Relaxed structures from a DFT study of the aqueous oxidation of the Si-Sb bond of SiF3-SbH2 (a cluster model of antimony-doped silicon) by peracetic acid; 3 further explicit waters, multistep oxidation

They can include metastable forms and fragments. Learned potentials proposed many of the starting structures.

The reactants' complex (2 C, 3 F, 12 H, 6 O, 1 Sb and 1 Si atoms, singlet), relaxed in B3LYP-D4 in a continuum of water:
25
pbc="F F F"
F 2.128 2.303 -2.192
Si 0.948 1.338 -1.669
F 1.756 0.207 -0.846
F 0.222 2.201 -0.524
Sb -0.537 0.448 -3.573
O -0.18 -1.638 2.058
O 0.162 -2.407 0.903
C -0.377 -1.932 -0.241
C -0.025 -2.816 -1.397
O -1.042 -0.917 -0.301
O -2.008 1.042 1.47
O 1.753 0.113 2.15
O 0.108 2.166 2.799
H -1.902 0.985 -2.685
H -0.363 1.995 -4.305
H 0.591 -0.974 2.111
H 0.504 -3.722 -1.079
H 0.608 -2.237 -2.087
H -0.951 -3.078 -1.928
H -1.638 0.299 0.946
H -2.63 0.627 2.087
H 2.025 0.223 1.224
H 1.242 0.936 2.369
H -0.691 1.818 2.327
H 0.296 3.021 2.384

The products' complex (2 C, 3 F, 12 H, 6 O, 1 Sb and 1 Si atoms, singlet), relaxed in B3LYP-D4 in a continuum of water:
25
pbc="F F F"
F 1.417 -1.167 2.515
Si 1.229 -2.095 1.177
F 0.476 -0.75 0.397
F 1.943 -3.416 1.982
Sb -0.143 -0.883 -2.648
O -1.688 0.019 -1.471
O -0.978 2.328 -0.483
C 0.022 2.674 0.147
C 0.367 4.106 0.418
O 0.888 1.815 0.65
O -2.49 -1.603 0.356
O -0.216 -2.916 0.991
O 2.419 -2.049 0.018
H -0.795 -0.092 -4.03
H 0.887 0.452 -2.343
H -3.141 -2.235 0.015
H 1.384 4.313 0.052
H 0.369 4.275 1.506
H -0.355 4.774 -0.065
H 0.643 0.865 0.488
H -1.693 -2.142 0.599
H -0.233 -3.808 1.367
H -1.391 0.878 -1.033
H -2.024 -0.614 -0.738
H 3.102 -2.726 0.132

An intermediate (2 C, 3 F, 12 H, 6 O, 1 Sb and 1 Si atoms, singlet), relaxed in B3LYP-D4 in a continuum of water:
25
pbc="F F F"
F 0.55 -3.607 -1.472
Si 0.342 -1.942 -1.251
F 0.44 -1.652 -2.864
F 1.853 -1.8 -0.622
Sb -1.813 -2.433 0.16
O -0.006 -0.21 -0.887
O 0.99 0.72 -1.425
C 1.745 1.298 -0.48
C 2.759 2.215 -1.097
O 1.628 1.096 0.715
O -1.875 1.53 0.053
O -2.034 0.563 2.36
O 0.27 -0.394 2.531
H -2.755 -1.164 -0.5
H -2.377 -3.528 -1.039
H -2.685 -0.162 2.362
H 3.747 1.739 -0.992
H 2.77 3.158 -0.533
H 2.556 2.403 -2.158
H -2.709 1.494 -0.441
H -1.279 0.869 -0.379
H -1.075 0.123 2.468
H -2.041 0.986 1.393
H 0.751 0.04 1.783
H 0.247 -1.341 2.315

A reactant or product on its own (3 F, 2 H, 1 O, 1 Sb and 1 Si atoms, singlet), relaxed in B3LYP-D4 in a continuum of water:
8
pbc="F F F"
F -1.665 0.761 0.851
Si -0.211 0.188 1.172
F 0.21 0.839 2.563
F -0.435 -1.362 1.476
O 0.853 0.476 0.054
Sb 1.114 0.105 -1.977
H 0.649 -1.544 -1.803
H -0.514 0.538 -2.335
